| Formula | Space group | System | Theory | Remark | Result |
|---|---|---|---|---|---|
| Al6Ni2Pt3Co | C2/m, monoclinic | point defect Cd_{Al} (next to 2 Co, 2 Ni and 4 Pt), sublattice concentration 1/12 | r²SCAN | not the ground state | a-axis length 7.343 Å; b 12.71 Å; length of lattice vector c 4.232 Å; average distance from the dopant site to its 8 nearest neighbors 2.722 Å; ΔV/V (per-atom volumes) 2.111 % |
| AlFe2Mn | F-43m, cubic | neutral point defect Va_{Fe} (next to 4 Fe and 4 Mn), supercell of 32 atoms | GGA-PBEsol | doubtful | DOS within ~0.4 eV of E_F 0.931 states/eV per atom; spin polarization near E_F 4.79 %; total spin moment per cell 11.52 μ_B; max. atomic spin moment m_s 2.390 μ_B |
| TaCo3 | I4/mmm | - | HSE | - | DOS within ~0.4 eV of E_F 0.350 states/eV per atom; spin polarization near E_F -31.79 %; max. atomic spin moment m_s 1.738 μ_B |
| Al4GaN5 | I4/m, tetragonal | - | r²SCAN | - | average volume per atom 8.5 A^3/atom |
| CdPSe2S | C2/m, monoclinic | - | rVV10 | - | formation energy from the elements -0.35 eV atom⁻¹ |
| Li2GeZrSe4 | P2/m, monoclinic | point defect Sb_{Se} (next to 1 Ge, 3 Li and 2 Zr), sublattice concentration 1/16 | r²SCAN | - | a-axis length 6.772 Å; b 3.901 Å; length of lattice vector c 6.859 Å; average distance from the dopant site to its 6 nearest neighbors 2.846 Å; ΔV/V (per-atom volumes) 1.093 % |
| Ga4Zn2Y3 | C2/m, monoclinic | - | HSE12s | - | DOS within ~0.4 eV of E_F 0.388 states/eV per atom |
| Pt7Ge | Fm-3m, cubic | neutral point defect Ge_{Pt} (next to 12 Pt), supercell of 32 atoms | r²SCAN | - | DOS within ~0.4 eV of E_F 0.822 states/eV per atom |
| BaCuSn | P-6m2 | neutral Ba vacancy, 24-atom cell | BEEF-vdW | - | DOS within ~0.4 eV of E_F 0.777 states/eV per atom |
| Heusler Co2MnSi | Fm-3m, cubic | point defect Ir_{Mn}, sublattice concentration 1/8 | PBEsol+DMFT | - | largest local d moment surviving at long times in the paramagnet 3.307 μ_B; largest instantaneous d-electron local moment 3.508 μ_B |
| Ni8CuSn2Sb | Cm | neutral Cu vacancy, 48-atom cell | HSE | - | DOS within ~0.4 eV of E_F 0.434 states/eV per atom |
| LaIrCoP2 | I-4m2 | As substituting for P, 10% As | r²SCAN | - | a-axis length 3.810 Å; length of lattice vector c 11.85 Å; average distance from the dopant site to its 4 nearest neighbors 2.431 Å; ΔV/V (per-atom volumes) 0.838 % |
| Sr2Ag | I4/mcm | (101) surface, 15.8 Å film | LDA | - | work function Φ 2.74 eV |
| Sn3Pd2 | P63/mmc, hexagonal | - | mBEEF | - | average volume per atom 21.0 A^3/atom |
| Ag2Au2Sr | I4/mmm, tetragonal | point defect Pd_{Ag}, sublattice concentration 1/10 | r²SCAN | - | substitutional energy -0.30 eV |
| LuPd3Au | Cm | - | HSE | doubtful: it includes the strain energy of another functional's geometry | formation energy from the elements -0.79 eV atom⁻¹ |
| Sc4AgCu2Al | R-3m | neutral Sc vacancy (8-fold site), 32-atom cell | r²SCAN | - | DOS within ~0.4 eV of E_F 0.705 states/eV per atom |
| Bi4V2O11 | P-1 | Sb substituting for Bi (site 1 of 2), 1 in 8 | HSE | - | a-axis length 5.692 Å; b 5.738 Å; length of lattice vector c 8.277 Å; average distance from the dopant site to its 7 nearest neighbors 2.499 Å; ΔV/V (per-atom volumes) -0.993 % |
| BaSrMg12Zn8 | P-6m2 | - | BEEF-vdW | doubtful | DOS within ~0.4 eV of E_F 0.400 states/eV per atom |
| NiPt2Ta(100) slab | Pmmn, orthorhombic | 8.8 Å thin film | SG4 | doubtful: it includes the strain energy of another functional's geometry | specific surface energy 2.43 J m⁻² |
| CdHgSTe | R3m, rhombohedral | neutral point defect Cd_{Hg}, supercell size: 28 atoms, reference: pure elements | GGA-PBEsol | - | E_f -0.74 eV |
| ReO3-type titanium trifluoride | - | point defect O_{F}, sublattice concentration 1/24 | GGA-PBEsol | - | DOS within ~0.4 eV of E_F 0.522 states/eV per atom; spin polarization near E_F 81.27 %; total spin moment per cell 7 μ_B; max. atomic spin moment m_s 0.754 μ_B |
| Ru2Si | C2/m, monoclinic | - | HSEsol | - | DOS within ~0.4 eV of E_F 0.451 states/eV per atom |
| Pd2Ni3 | Pm | - | r²SCAN | - | calculated density 10.29 g/cm³; ⟨d_NN⟩ 2.493 Å; a-axis length 6.343 Å; b 2.661 Å; length of lattice vector c 7.643 Å; β (conventional cell) 103.2 degrees |
| Sc3Se | Cmcm, orthorhombic | - | r²SCAN+D3(BJ)-ATM+SOC | - | DOS within ~0.2 eV of E_F 0.966 states/eV per atom |
| CuSn2Sb3 | Cc | - | vdW-DF-cx | - | DOS within ~0.4 eV of E_F 0.176 states/eV per atom |
| Cu7Pt3Co2 | Cmmm, orthorhombic | - | HSE | doubtful: it includes the strain energy of another functional's geometry | formation energy from the elements -0.19 eV atom⁻¹ |
| NbZr3Hf2N6 | P4mm, tetragonal | - | HSE | - | DOS within ~0.4 eV of E_F 0.277 states/eV per atom |
| Ag4RhSc5 | P4/mmm, tetragonal | point defect Ta_{Sc} (next to 8 Ag), sublattice concentration 1/20 | MACE-MPA-0 (machine-learned potential) | - | substitutional energy 2.06 eV |
| V2RbCsN4 | F-43m, cubic | - | PET-OMAD-S (machine-learned potential) | - | speed of sound (longitudinal, polycrystalline) 6.033 km/s; polycrystalline transverse sound velocity 2.932 km/s; Debye characteristic temperature from elastic data 377.4 K |
| AuZr(001) slab | P4/nmm, tetragonal | 12.6 Å thin film | GGA-PBEsol | - | work function Φ 4.02 eV |
| Rh8Pt3 | C2/m | - | r²SCAN | - | a-axis length 8.576 Å; b 3.839 Å; length of lattice vector c 9.795 Å |